When reacted AlMe3 (split into C2H6Al (on O) and CH3 (on Si)) on dehydrated amorphous SiO2 with strained, exposed Si sites and 1.4 free OH/nm² (coverage 0.69 per nm²) is calculated with r2SCAN on r2SCAN+rVV10 geometries (remark: one small patch, and a learned potential made the glass; the surface is metastable, as it has a lower form; other products may be lower), the vacuum level (VL) shift due to the adsorbate, referenced to the adsorbate-free surface is -0.01 eV.